Simulation summary

formula  space group  system  theory  remark  result
NiCoTi2Si2 (010)  Pmc2_1, #26  20.7 Å film  r2SCAN+rVV10  -  specific surface energy 3.03 J m-2
CoZr2Si2  C2/m, #12  -  r2SCAN+rVV10  -  average volume per atom 15.8 Å3/atom
Hf2Ge  I4/mcm  V substituting for Ge, 1 in 8  PBEsol  -  average DOS within approximately ±0.4 eV of the Fermi level 0.711 states/eV per atom
Co2Pd2Ni5  C2/m  (100) surface, 20.5 Å film  HSE06  doubtful: it includes the strain energy of another functional's geometry  specific surface energy 1.52 J m-2
ZnSnBaSb2  Cmc2_1, #36  -  OFR2  -  average DOS within approximately ±0.4 eV of the Fermi level 0.137 states/eV per atom
InAlPSb  P3m1  -  r2SCAN  -  length of lattice vector a 4.245 Å; unit-cell edge length c 14.05 Å
Sc5CNCl7  Cm, #8  middle pair  MS-B86bl  doubtful: it includes the strain energy of another functional's geometry  E_int of the pair (< 0 for attraction) -0.102 eV
TiCl3  C2/c, #15  two-dimensional crystal, 2 layers  r2SCAN+D3(BJ)  -  energy of cleavage 0.21 J m-2